otherwise chlorine-terminated Si(001)-2×1 surface, reaction SbH3(g) → SbH2* + H* (dissociative adsorption) at the two atoms of one dimer (bare Si and bare Si), lateral cell size 2.36 nm² by r2SCAN+rVV10 (remark: not checked against measurements) → ΔE_ads of the pre-reaction complex (negative when bound) -1.13 eV, energy change on forming the product from the separated reactants -2.83 eV
α-cristobalite SiO2(101) with 2.4 OSiMe3 and 2.4 OH per nm², reaction O-H* + SiMe3(NMe2) → O-SiMe3* + HNMe2 (first ligand exchange), lateral cell area of 1.63 nm² by ωB97M-V//r2SCAN+rVV10 (remark: not checked against measurements) → adsorption energy of the reactant before it reacts (negative values mean binding) -0.59 eV, reaction energy from separated reactants to separated products -0.90 eV, ΔE_rxn from the separated reactants to the adsorbed products, prior to desorption -1.20 eV, desorption energy of the gas-phase product 0.30 eV